Calculated properties

| formula | symmetry | theory | remark | formation energy referenced to the Pmm2 phases of CdHg₃STe₃ and CdZn₃STe₃ [meV per atom] |
|---|---|---|---|---|
| Cd₂Zn₅HgS₂Te₆ | Amm2, orthorhombic | DFT-HSE06 | doubtful: it includes the strain energy of another functional's geometry | 0.919 |